{"formula": "non-crystalline HfO2 layer over a non-crystalline SiO2 underlayer", "case": "Hf atom (bonded to 1 H at 2.03 Å and 6 O at 2.05 to 2.19 Å; bonded to the added H; 3.5 Å into the amorphous HfO2 from the interface) at interstitial H (charge -1; 5.2 Å into the amorphous HfO2 from the interface) in a stack", "xc": "r2SCAN ΔSCF on HSE06 geometries", "remark": "atoms' shifts narrowly missed their lab check; one small model of the interface; includes a wider rearrangement of the stack; the frozen core made Hf's shifts 21% too large in test molecules", "Hf 4f BE shift (reference: mean peak position inside the amorphous HfO2, defect absent) [eV]": -0.40}
{"formula": "TaN(001)/m-HfO2(001)/TaN(001) stack", "case": "Hf atom (bonded to 5 O at 1.99 to 2.25 Å and 1 Cl at 2.52 Å; bonded to the added Cl; 3.5 Å into the monoclinic HfO2(001) from the electrode's outer plane) at Cl on O's site (2.2 Å into the monoclinic HfO2(001) from the electrode's outer plane) in a stack", "xc": "PBEsol ΔSCF on r2SCAN geometries", "remark": "atoms' shifts narrowly missed their lab check; one small model of the interface; the stack has a lower, rebuilt form; without the defect, a final state screened by an electron from the metal, up to 1 eV under the poorly screened one; a final state screened by an electron from the metal, up to 1 eV under the poorly screened one; the frozen core made Hf's shifts 21% too large in test molecules", "change in the same atom's Hf 4f binding energy on introducing the defect [eV]": -0.04, "Hf 4f chemical shift due to initial-state effects, relative to the same atom in the defect-free system [eV]": 0.16, "final-state contribution to the Hf 4f core-level shift relative to the same atom without the defect [eV]": -0.20}
{"formula": "HfO2 (amorphous) on WSe2 (monolayer)", "case": "Hf atom (bonded to 5 O at 2.03 to 2.13 Å; 2.0 Å from the defect's centre; 2.3 Å into the amorphous HfO2 from the interface) at an O vacancy (charge 0; 1.5 Å into the amorphous HfO2 from the interface) in a stack", "xc": "HSE06 ΔSCF on HSE06+D3(BJ) geometries", "remark": "atoms' shifts narrowly missed their lab check; one small model of the interface; the frozen core made Hf's shifts 21% too large in test molecules", "change in the same atom's Hf 4f binding energy on introducing the defect [eV]": -0.55}
{"formula": "orthorhombic Hf0.5Zr0.5O2(100) slab supported on non-crystalline SiO2", "case": "Hf atom (bonded to 8 O at 2.04 to 2.66 Å; 4.7 Å from the defect's centre; 0.7 Å into the orthorhombic Hf0.5Zr0.5O2 from the interface) at an O vacancy with added H (charge +3; 1.4 Å into the amorphous SiO2 from the interface) in a stack", "xc": "HSE06 ΔSCF", "remark": "atoms' shifts narrowly missed their lab check; one small model of the interface; the alloy is an ordered stand-in; includes a wider rearrangement of the stack; atoms move off their sites; the passivant doesn't stay bonded at the defect; the frozen core made Hf's shifts 21% too large in test molecules", "change in the same atom's Hf 4f binding energy on introducing the defect [eV]": 1.15}
{"formula": "HfO2/SiO2/Si(001) stack with La doping in the dielectric", "case": "Hf atom (bonded to 7 O at 2.02 to 2.33 Å; 2.1 Å into the amorphous HfO2 from the SiO2/HfO2 interface nearest the channel's lower face) in a stack", "xc": "r2SCAN ΔSCF on HSE06 geometries", "remark": "atoms' shifts narrowly missed their lab check; one small model of the interface; a final state kept from drawing electrons into an empty level; the frozen core made Hf's shifts 21% too large in test molecules", "ΔE_B(Hf 4f) referenced to the average line position inside the a-HfO2 layer [eV]": -0.19}
{"formula": "monoclinic hafnium(IV) oxide", "sg": "P21/c", "case": "O-site C complexed with Hf-site La, charge +3, on the O site with 3 Hf at 2.04 to 2.14 Å, atom: Hf with 6 O at 2.07 to 2.22 Å and 1 C at 2.38 Å, 2.2 Å from the defect", "xc": "r2SCAN ΔSCF", "remark": "such values missed their lab check, which had only other elements; the frozen core may make Hf's shifts 10 to 20% too large", "E_B(Hf 4f) − E_B(Hf 4f, perfect crystal) [eV]": 0.53, "initial-state contribution to the Hf 4f core-level shift relative to the perfect crystal [eV]": 0.58, "final-state contribution to the Hf 4f core-level shift relative to the perfect crystal [eV]": -0.05}
{"formula": "wurtzite AlN", "sg": "P63mc", "case": "Hf on Al's site next to interstitial N, charge -2, atom: Hf with 5 N at 2.07 to 2.12 Å, part of the defect", "xc": "HSE06 ΔSCF on r2SCAN geometries", "remark": "such values missed their lab check, which had only other elements; the frozen core may make Hf's shifts 10 to 20% too large", "Hf 4f BE shift referenced to the hafnium-on-aluminum defect with charge +1 [eV]": -2.36}
{"formula": "non-crystalline HfO2 layer over a non-crystalline In3GaZn2O8 underlayer", "case": "Hf atom (bonded to 7 O at 2.03 to 2.22 Å; 2.1 Å from the defect's centre; 6.1 Å into the amorphous HfO2 from the other interface) at an O vacancy (charge +2; 4.4 Å into the amorphous HfO2 from the interface) in a stack", "xc": "HSE06 ΔSCF", "remark": "atoms' shifts narrowly missed their lab check; one small model of the interface; includes a wider rearrangement of the stack; atoms move off their sites; the defect has rebonded away from its first site; the frozen core made Hf's shifts 21% too large in test molecules", "Hf 4f BE shift (reference: mean peak position inside the amorphous HfO2, defect absent) [eV]": 0.26}
{"formula": "hafnium zirconate", "sg": "Pc", "case": "O-site N complexed with Zr-site Y, polar orthorhombic phase, Hf and Zr in alternate (001) planes, charge 0, on the O site with 2 Hf at 2.04 to 2.13 Å and 1 Zr at 2.17 Å, atom: Hf with 6 O at 2.05 to 2.21 Å and 1 N at 2.14 Å, 2.1 Å from the defect", "xc": "r2SCAN ΔSCF", "remark": "such values missed their lab check, which had only other elements; the frozen core may make Hf's shifts 10 to 20% too large", "E_B(Hf 4f) − E_B(Hf 4f, perfect crystal) [eV]": -0.34, "initial-state contribution to the Hf 4f core-level shift relative to the perfect crystal [eV]": -0.30, "final-state contribution to the Hf 4f core-level shift relative to the perfect crystal [eV]": -0.04}
{"formula": "bixbyite In2O3", "sg": "Ia-3", "case": "Hf on In's site next to Zn on In's site, charge 0, on the In site with 6 O at 2.13 to 2.23 Å and the In site with 6 O at 2.18 Å, atom: Hf with 6 O at 2.03 to 2.19 Å, part of the defect", "xc": "HSE06 ΔSCF on r2SCAN geometries", "remark": "such values missed their lab check, which had only other elements; the frozen core may make Hf's shifts 10 to 20% too large", "Hf 4f BE shift referenced to the hafnium-on-indium defect with charge +1 [eV]": -0.50}
{"formula": "TiN(001)/m-HfO2(010)/TiN(001) stack", "case": "Hf atom (bonded to 6 O at 1.97 to 2.48 Å and 1 N at 2.54 Å; bonded to the added O; 2.6 Å into the monoclinic HfO2(010) from the electrode's outer plane) at interstitial O (4.1 Å into the monoclinic HfO2(010) from the electrode's outer plane) in a stack", "xc": "PBEsol ΔSCF on r2SCAN geometries", "remark": "atoms' shifts narrowly missed their lab check; one small model of the interface; the stack has a lower, rebuilt form; includes a wider rearrangement of the stack; atoms move off their sites; without the defect, a final state screened by an electron from the metal, up to 1 eV under the poorly screened one; the frozen core made Hf's shifts 21% too large in test molecules", "change in the same atom's Hf 4f binding energy on introducing the defect [eV]": 0.55, "Hf 4f chemical shift due to initial-state effects, relative to the same atom in the defect-free system [eV]": 0.14, "final-state contribution to the Hf 4f core-level shift relative to the same atom without the defect [eV]": 0.41}
{"formula": "beta-trisilicon tetranitride", "sg": "P63/m", "case": "Si-site Hf complexed with Si-site P, charge -1, atom: Hf with 5 N at 2.01 to 2.30 Å, part of the defect", "xc": "r2SCAN ΔSCF", "remark": "such values missed their lab check, which had only other elements; the frozen core may make Hf's shifts 10 to 20% too large", "Hf 4f BE shift referenced to the hafnium-on-silicon defect with charge 0 [eV]": -0.12, "initial-state component of the Hf 4f XPS chemical shift, referenced to hafnium substituting for silicon in the 0 charge state [eV]": 0.00, "final-state component of the Hf 4f CLS (vs. Hf_Si with q = 0) [eV]": -0.12}